Calculated properties

rev-vdW-DF2 run on CH2CHC_ads on ruthenium (10-11) (remark: this method missed its lab check) finished: E_form using CH4 gas and H2 gas as references = 1.84 eV